When a surface Si vacancy on Si-terminated LaSi2(101) (ThSi2 structure) (ideal cut) is calculated with RPBE + transition-state theory with r2SCAN vibrations (remark: the same calculation in r2SCAN missed its lab check on pure metals' adatoms; its lowest form is 2 × Si vacancy plus Si adatom; a lower path may exist; a lower form of the defect may exist; may not be converged with the cell's size; another, rearranged cut of this plane is lower; this ideal face wouldn't be stable in equilibrium), the lg D_defect (D in cm²/s, 300 °C, ⊥ [010]) is -19.1.

We ran RPBE + transition-state theory with r2SCAN vibrations on atomic silicon adsorbed on the Si-terminated (130) surface of ZrSi2 in the C49 structure (ideal cut, lowest-energy termination) (remark: the same calculation in r2SCAN missed its lab check on pure metals' adatoms; a lower path may exist; this ideal face wouldn't be stable in equilibrium) and found that its log10 of the defect diffusivity along [001] in cm²/s at 300 °C is -8.4.

When a V_Ir center in hexagonal Al3Ir [P63/mmc] is calculated with PBEsol + transition-state theory with r2SCAN vibrations (remark: the same calculation in r2SCAN missed its lab check on diffusion in compounds; a lower path may exist; may depend on the cell's size; may not be converged with the cell's size; the crystal distorts easily, so it may depend on the cell), the log10 of the basal-plane defect diffusion coefficient in cm²/s at 300 °C is -26.6.